Calculated properties

At the PBEsol level, MnCoAl (space group No. 107) (fixed MnCoGa cell) shows a nearest-neighbor distance averaged over all atoms of 2.466 Å and a ⟨d_NN⟩ (Al site, 14-fold coordination) of 2.683 Å. At the r2SCAN level, Cu4AgGa (space group No. 65) (fixed Au4AgGa cell) shows a nearest-neighbor distance averaged over all atoms of 2.623 Å and a ⟨d_NN⟩ (Cu site, 14-fold coordination) of 3.014 Å. At the PBEsol level, TbPt4Au (space group F-43m) (on the lattice of TbNi4Au) shows a nearest-neighbor distance averaged over all atoms of 2.557 Å and a ⟨d_NN⟩ (Pt site, 6-fold coordination) of 2.422 Å. According to HSE06, ordered LaTa0.5Nb0.5O4 (space group No. 3) (shear strain of +0.75% between the [100] and [010] directions) has a nearest-neighbor distance averaged over all atoms of 1.993 Å, a shortest bond length from Nb to its first coordination sphere of 1.840 Å and a longest Nb bond length in the first coordination shell of 2.250 Å. At the PBEsol level, Ir2Ag3Cu2 (space group No. 12) (fixed Co2Ag3Cu2 cell) shows a nearest-neighbor distance averaged over all atoms of 2.554 Å and a mean first-shell distance at the Ir site of 2.447 Å. According to r2SCAN, Sr2VGeO6 (space group No. 225) (shear strain of +0.75% between the [001] and [110] directions) has a nearest-neighbor distance averaged over all atoms of 2.049 Å. According to r2SCAN, Ti5MoCu4 (space group No. 123) (fixed Ti5MoRu4 cell) has a nearest-neighbor distance averaged over all atoms of 2.662 Å and a ⟨d_NN⟩ (Cu site, 8-fold coordination) of 2.674 Å. According to r2SCAN, ordered Rb0.4Na0.6Br (space group No. 12) (+1% axial strain along [001] at fixed cross-section) has a nearest-neighbor distance averaged over all atoms of 3.006 Å. At the PBEsol level, ZnHgSb (space group No. 186) (fixed ZnAuSb cell) shows a nearest-neighbor distance averaged over all atoms of 2.777 Å and a ⟨d_NN⟩ (Hg site, 7-fold coordination) of 2.787 Å. At the PBEsol level, Mn3Pt4Ni (space group No. 65) (+3.6% axial strain along [100] at fixed cross-section) shows a nearest-neighbor distance averaged over all atoms of 2.696 Å, a shortest bond length from Mn to its first coordination sphere of 2.688 Å and a longest Mn bond length in the first coordination shell of 2.736 Å. At the rev-vdW-DF2 level, CaSnCl4 (space group C2/m) (on the lattice of CaSnBr4) shows a nearest-neighbor distance averaged over all atoms of 2.805 Å and a ⟨d_NN⟩ (Cl site, 3-fold coordination) of 2.845 Å. At the PBEsol level, Sr3CaSe4 (space group Pm-3m) (+3.38% shear strain between [110] and [001]) shows a nearest-neighbor distance averaged over all atoms of 3.066 Å, a shortest bond length from Sr to its first coordination sphere of 3.066 Å and a longest Sr bond length in the first coordination shell of 3.067 Å.